- Fd-3m Si(100) on P21/c ZnAs2(100): r²SCAN+rVV10 shortest film–substrate distance 2.33 Å
- Fm-3m Th(110) on Pna21 MgSiN2(010): r²SCAN+rVV10 shortest film–substrate distance 2.19 Å, dipole-induced potential shift at the interface -0.225 eV
- Sr(0001) (P63/mmc)/AuSn(0001) (P63/mmc) stack: r²SCAN+rVV10 shortest film–substrate distance 3.05 Å
- Co2FeAl(100) (Fm-3m)/LaOCl(001) (P4/nmm) stack: r²SCAN+rVV10 shortest film–substrate distance 2.39 Å, dipole-induced potential shift at the interface 0.214 eV
- PdTe2(0001) (P-3m1)/SnO2(110) (P42/mnm) stack: r²SCAN+rVV10 shortest film–substrate distance 2.12 Å, dipole-induced potential shift at the interface -1.10 eV
- MoO2(101) (P42/mnm)/GaP(110) (F-43m) stack: r²SCAN+rVV10 shortest film–substrate distance 1.67 Å, dipole-induced potential shift at the interface -1.01 eV
- Al(100) (Fm-3m)/BaMgF4(010) (Cmc21) stack: r²SCAN+rVV10 shortest film–substrate distance 2.07 Å, dipole-induced potential shift at the interface 1.33 eV
- TmAu(100) (Pm-3m)/ZnSnO3(11-20) (R3c) stack: r²SCAN+rVV10 shortest film–substrate distance 2.09 Å, dipole-induced potential shift at the interface -1.24 eV
- Pt(100) (Fm-3m)/Bi2GeO5(110) (Cmc21) stack: r²SCAN+rVV10 shortest film–substrate distance 2.10 Å, dipole-induced potential shift at the interface 1.54 eV
- Ir(111) (Fm-3m)/BaSnO3(110) (Pm-3m) stack, lattice match 3: r²SCAN+rVV10 shortest film–substrate distance 1.95 Å, dipole-induced potential shift at the interface 0.646 eV
- Au(110) (Fm-3m)/GdScO3(001) (Pnma) stack: r²SCAN+rVV10 shortest film–substrate distance 2.16 Å, dipole-induced potential shift at the interface 0.316 eV
- Fd-3m CoAl2O4(111) on Cmc21 Si2N2O(100): r²SCAN+rVV10 shortest film–substrate distance 1.58 Å
- AlN(10-10) (P63mc)/C(100) (Fd-3m) stack, lattice match 3: r²SCAN+rVV10 shortest film–substrate distance 1.31 Å
- CuAl2(110) (I4/mcm)/AlPO4(0001) (P3121) stack: r²SCAN+rVV10 shortest film–substrate distance 1.82 Å, dipole-induced potential shift at the interface -1.25 eV
- LaZn(100) (Pm-3m)/Ga2O3(100) (C2/m) stack: r²SCAN+rVV10 shortest film–substrate distance 2.21 Å, dipole-induced potential shift at the interface -1.00 eV
- Ti(0001) (P63/mmc)/InGaO3(0001) (P63/mmc) stack: r²SCAN+rVV10 shortest film–substrate distance 1.85 Å, dipole-induced potential shift at the interface 0.438 eV